DFT results

We ran vdW-DF3-opt1 on ordered ZnSnP₀.₅Sb₀.₅Bi in P1, No. 1 (remark: doubtful: it includes the strain energy of another functional's geometry) and found that its mixing enthalpy with respect to C2 Zn₂Sn₂PSb₃ and C2 Zn₂Sn₂PBi₃ is -0.666 meV atom⁻¹.